Calculated properties

L12 Mn3Ge (Pm-3m, #221)
functional: r²SCAN
average energy of a set of vacancies: 1.21 eV

HfZr4Ge3 (I4/mcm, #140)
functional: r²SCAN
average energy of a set of vacancies: 2.27 eV

Zr2Fe3Al (P63/mmc)
functional: r²SCAN
average energy of a set of vacancies: 2.82 eV

CaAlSi2 (P-3m1, #164)
functional: r2SCANh
average energy of a set of vacancies: 1.26 eV

Zr3V2MnGe3 (Pmmn)
functional: r²SCAN
average energy of a set of vacancies: 2.47 eV

Y2Ir3Al9 (Cmcm)
functional: r²SCAN
average energy of a set of vacancies: 2.43 eV

Ca2IrSi3 (P6/mmm, #191)
functional: r²SCAN
average energy of a set of vacancies: 1.64 eV

WRu2Ir (Ama2, #40)
functional: r²SCAN
average energy of a set of vacancies: 3.20 eV

LiCo3Al4 (Im-3m, #229)
functional: r²SCAN
average energy of a set of vacancies: 0.86 eV

Zr5Al13Ge2 (I4/m)
functional: r²SCAN
average energy of a set of vacancies: 1.71 eV

Mn5Si3-type Zr5Si3
functional: r²SCAN
average energy of a set of vacancies: 2.47 eV

ThNiGe (P4/nmm, #129)
functional: r²SCAN
average energy of a set of vacancies: 1.50 eV

Zr3CoSi3 (Cmcm, #63)
functional: r²SCAN
average energy of a set of vacancies: 2.74 eV

Y3NiAl3Si2 (P-62m, #189)
functional: r²SCAN
average energy of a set of vacancies: 1.54 eV

Ho2MgRu2Si3 (Cmcm, #63)
functional: r²SCAN
average energy of a set of vacancies: 1.98 eV

Sc3Nb2Si3 (P63/mcm, #193)
functional: r²SCAN
average energy of a set of vacancies: 2.78 eV